compound	case	functional	remark	initial-state ΔBE(Si 2p) w.r.t. perfect crystal (one atom at r = 2.3 Å from defect center, 3rd highest value of 3 site types at this r) [eV]	ΔEB(Si 2p) relative to the perfect crystal (initial state, mean of 2 atoms 2.3 Å from the defect centre, 2nd highest value among 3 kinds of site there) [eV]	initial-state Si 2p core-level binding-energy shift relative to the perfect crystal (single atom 2.3 Å from the defect center, highest value among 3 inequivalent sites at that distance) [eV]	initial-state Si 2p core-level binding-energy shift relative to the perfect crystal, averaged over 2 atoms 3.7 Å from the defect center [eV]	mean Si 2p BE shift vs. defect-free bulk in the initial-state approximation (4 atoms 3.8 Å from the defect centre, lower-valued of 2 groups at this distance) [eV]	mean Si 2p BE shift vs. defect-free bulk in the initial-state approximation (2 atoms 3.8 Å from the defect centre, higher-valued of 2 groups at this distance) [eV]
diamond cubic Si	Cu at a substitutional site, q = -1	DFT (r2SCAN)	such values missed their lab check; the ground state's spin is unsure; one k-point can split like atoms by about 0.3 eV; the frozen core may make Si's shifts 10 to 20% too large	-0.85	-0.63	-0.32	-0.24	-0.36	-0.23